Computed values

formula, symmetry, functional, remark, result
Ba2Ag2TeSF2, P4mm, r2SCAN + SOC, -, "undoped conductivity over relaxation time (a, 900 K) 0.00022 ×10¹⁸ per Ω m s; undoped conductivity over relaxation time (c, 900 K) 0.00011 ×10¹⁸ per Ω m s"
PdAu2F6, P-1, HSE06 + SOC, -, undoped conductivity over relaxation time (900 K) 0.00012 ×10¹⁸ per Ω m s
YAlC, Cmcm, r2SCAN + SOC, "The undoped crystal's own electrons and holes change the coefficient by 10 μV/K or more up to 10²¹ per cm³ at 300 K, up to 10²¹ at 600 K and up to 10²¹ at 900 K, and the second set's often at heavier doping and lower temperature too. Those values, of which some even have their sign reversed, hang on the overlap, and on giving electrons and holes the same relaxation time. r2SCAN can close a real gap. HSE06 gives these bands no gap", "undoped conductivity over relaxation time (a, 300 K) 110 ×10¹⁸ per Ω m s; undoped conductivity over relaxation time (a, 600 K) 110 ×10¹⁸ per Ω m s; undoped conductivity over relaxation time (a, 900 K) 100 ×10¹⁸ per Ω m s; undoped conductivity over relaxation time (b, 300 K) 130 ×10¹⁸ per Ω m s; undoped conductivity over relaxation time (b, 600 K) 120 ×10¹⁸ per Ω m s; undoped conductivity over relaxation time (b, 900 K) 120 ×10¹⁸ per Ω m s"
BTe, R-3m, r2SCAN + SOC, -, undoped conductivity over relaxation time (900 K) 0.0014 ×10¹⁸ per Ω m s
AgAlTeSe, I212121, r2SCAN + SOC, -, undoped conductivity over relaxation time (900 K) 0.00056 ×10¹⁸ per Ω m s
WMoS4, Cmm2, r2SCAN + SOC, "The undoped crystal's own electrons and holes change the coefficient by 10 μV/K or more up to 10¹⁸ per cm³ at 900 K, and the second set's often at heavier doping and lower temperature too. Those values hang on the gap, and on giving electrons and holes the same relaxation time. r2SCAN usually makes a gap too narrow. HSE06 gives these bands a gap of 1.49 eV", "undoped conductivity over relaxation time (a, 600 K) 0.00025 ×10¹⁸ per Ω m s; undoped conductivity over relaxation time (a, 900 K) 0.015 ×10¹⁸ per Ω m s; undoped conductivity over relaxation time (b, 600 K) 0.00019 ×10¹⁸ per Ω m s; undoped conductivity over relaxation time (b, 900 K) 0.011 ×10¹⁸ per Ω m s; undoped conductivity over relaxation time (c, 600 K) 0.00022 ×10¹⁸ per Ω m s; undoped conductivity over relaxation time (c, 900 K) 0.014 ×10¹⁸ per Ω m s"
As8Te9, R-3m, HSE06 + SOC, -, "undoped conductivity over relaxation time (a, 300 K) 4.7 ×10¹⁸ per Ω m s; undoped conductivity over relaxation time (a, 600 K) 7.0 ×10¹⁸ per Ω m s; undoped conductivity over relaxation time (a, 900 K) 10 ×10¹⁸ per Ω m s"
Ag2InGaSe4, I-4, r2SCAN + SOC, "The undoped crystal's own electrons and holes change the coefficient by 10 μV/K or more up to 10¹⁸ per cm³ at 600 K and up to 10¹⁹ at 900 K, and the second set's often at heavier doping and lower temperature too. Those values, of which some even have their sign reversed, hang on the gap, and on giving electrons and holes the same relaxation time. r2SCAN usually makes a gap too narrow. HSE06 gives these bands a gap of 1.15 eV", undoped conductivity over relaxation time (600 K) 0.011 ×10¹⁸ per Ω m s; undoped conductivity over relaxation time (900 K) 0.15 ×10¹⁸ per Ω m s
CuNbO3, P21/c, r2SCAN + SOC, "The undoped crystal's own electrons and holes change the coefficient by 10 μV/K or more up to 10¹⁸ per cm³ at 600 K and up to 10²⁰ at 900 K, and the second set's often at heavier doping and lower temperature too. Those values, of which some even have their sign reversed, hang on the gap, and on giving electrons and holes the same relaxation time. r2SCAN usually makes a gap too narrow. HSE06 gives these bands a gap of 1.80 eV", undoped conductivity over relaxation time (600 K) 0.0056 ×10¹⁸ per Ω m s; undoped conductivity over relaxation time (900 K) 0.15 ×10¹⁸ per Ω m s
Dy2NiAs2, P63/mmc, r2SCAN + SOC, "The undoped crystal's own electrons and holes change the coefficient by 10 μV/K or more up to 10²¹ per cm³ at 300 K, up to 10²¹ at 600 K and up to 10²¹ at 900 K, and the second set's often at heavier doping and lower temperature too. Those values, of which some even have their sign reversed, hang on the overlap, and on giving electrons and holes the same relaxation time. r2SCAN can close a real gap. In the DFT code and without spin-orbit coupling, HSE06 gives these bands no gap", undoped conductivity over relaxation time (300 K) 87 ×10¹⁸ per Ω m s; undoped conductivity over relaxation time (600 K) 91 ×10¹⁸ per Ω m s; undoped conductivity over relaxation time (900 K) 95 ×10¹⁸ per Ω m s
CsCu2Sc3Te6, C2/m, r2SCAN + SOC, "The undoped crystal's own electrons and holes change the coefficient by 10 μV/K or more up to 10¹⁹ per cm³ at 300 K, up to 10¹⁹ at 600 K and up to 10²⁰ at 900 K, and the second set's often at heavier doping and lower temperature too. Those values hang on the gap, and on giving electrons and holes the same relaxation time. r2SCAN usually makes a gap too narrow. HSE06 gives these bands a gap of 0.47 eV", undoped conductivity over relaxation time (300 K) 0.38 ×10¹⁸ per Ω m s; undoped conductivity over relaxation time (600 K) 2.1 ×10¹⁸ per Ω m s; undoped conductivity over relaxation time (900 K) 4.6 ×10¹⁸ per Ω m s
BeP2 (beryllium diphosphide), P21/c, r2SCAN + SOC, -, "undoped conductivity over relaxation time (best conducting, 600 K) 0.00015 ×10¹⁸ per Ω m s; undoped conductivity over relaxation time (best conducting, 900 K) 0.014 ×10¹⁸ per Ω m s; undoped conductivity over relaxation time (second, 600 K) 4.4e-05 ×10¹⁸ per Ω m s; undoped conductivity over relaxation time (second, 900 K) 0.0036 ×10¹⁸ per Ω m s; undoped conductivity over relaxation time (third, 600 K) 1.4e-05 ×10¹⁸ per Ω m s; undoped conductivity over relaxation time (third, 900 K) 0.0013 ×10¹⁸ per Ω m s"
rucklidgeite (PbBi2Te4), R-3m, r2SCAN + SOC, "The undoped crystal's own electrons and holes change the coefficient by 10 μV/K or more up to 10¹⁹ per cm³ at 300 K, up to 10²⁰ at 600 K and up to 10²⁰ at 900 K, and the second set's often at heavier doping and lower temperature too. Those values hang on the gap, and on giving electrons and holes the same relaxation time. r2SCAN usually makes a gap too narrow. HSE06 gives these bands a gap of 0.11 eV", undoped conductivity over relaxation time (300 K) 0.42 ×10¹⁸ per Ω m s; undoped conductivity over relaxation time (600 K) 2.5 ×10¹⁸ per Ω m s; undoped conductivity over relaxation time (900 K) 5.6 ×10¹⁸ per Ω m s
Ba2CdAs2, Cmc21, HSE06 + SOC, -, "undoped conductivity over relaxation time (a, 600 K) 0.00013 ×10¹⁸ per Ω m s; undoped conductivity over relaxation time (a, 900 K) 0.0071 ×10¹⁸ per Ω m s; undoped conductivity over relaxation time (b, 600 K) 0.00013 ×10¹⁸ per Ω m s; undoped conductivity over relaxation time (b, 900 K) 0.0066 ×10¹⁸ per Ω m s; undoped conductivity over relaxation time (c, 600 K) 0.00011 ×10¹⁸ per Ω m s; undoped conductivity over relaxation time (c, 900 K) 0.0061 ×10¹⁸ per Ω m s"
TaMoN, P4/nmm, HSE06 + SOC, -, undoped conductivity over relaxation time (300 K) 680 ×10¹⁸ per Ω m s; undoped conductivity over relaxation time (600 K) 670 ×10¹⁸ per Ω m s; undoped conductivity over relaxation time (900 K) 660 ×10¹⁸ per Ω m s
CaCuScSe3, P21/m, HSE06 + SOC, -, "undoped conductivity over relaxation time (best conducting, 600 K) 0.00014 ×10¹⁸ per Ω m s; undoped conductivity over relaxation time (best conducting, 900 K) 0.011 ×10¹⁸ per Ω m s; undoped conductivity over relaxation time (second, 600 K) 5.8e-05 ×10¹⁸ per Ω m s; undoped conductivity over relaxation time (second, 900 K) 0.0048 ×10¹⁸ per Ω m s; undoped conductivity over relaxation time (third, 600 K) 5e-06 ×10¹⁸ per Ω m s; undoped conductivity over relaxation time (third, 900 K) 0.00038 ×10¹⁸ per Ω m s"